DFT results

According to r²SCAN+rVV10, an indium dopant on an antimony site (5-fold site) in stibnite antimony(III) sulfide [Pnma] (substituted fraction x = 1/16) has a substitution energy E$_{sub}$ of -0.6 eV.
According to r²SCAN, a neutral vacant phosphorus site in Y$_2$Rh$_5$P$_2$ [P4/mmm] (36-atom host supercell, chemical potentials taken from the elemental phases) has an E$_f$ of 3.9 eV.
According to PBEsol+DMFT, Fe$_5$Al$_3$ [Im$\bar{3}$m] has a largest long-lived d-shell local moment in the paramagnetic state of 2.110 Bohr magnetons and a max. instantaneous d moment of 2.467 Bohr magnetons.
At the AM05 level, a sodium dopant on a niobium site in fergusonite yttrium niobate (substituted fraction x = 1/4) (remark: doubtful: it includes the strain energy of another functional's geometry) shows a substitution energy E$_{sub}$ of 12.0 eV.